First-principles data

isolated neutral Cd–Bi atom pair, lowest-lying state found, central collision (b = 0), energy in the centre-of-mass frame | scalar-relativistic r2SCAN (remark: not checked against measurements; lacks spin-orbit coupling, which matters here) | minimum interatomic separation R_min in a collision at 1 eV: 2.348 Å | minimum interatomic separation R_min in a collision at 3 eV: 2.109 Å | minimum interatomic separation R_min in a collision at 10 eV: 1.836 Å | minimum interatomic separation R_min in a collision at 30 eV: 1.574 Å | minimum interatomic separation R_min in a collision at 100 eV: 1.289 Å
body-centred cubic Mo(110) / O / body-centred cubic Mo(110) stack with O at 14.2 × 10¹⁴ cm⁻², stacking from bottom to top, close-packed rows parallel | LAK + Landauer transport (remark: the same calculation in r2SCAN missed its lab check on sharp joins of pure metals; an idealized interface) | specific resistance: 4.55 fΩ m² | mean electron reflectivity: 83.6 % | area-normalised Landauer conductance, G/A: 0.1836 ×10¹⁵ S/m²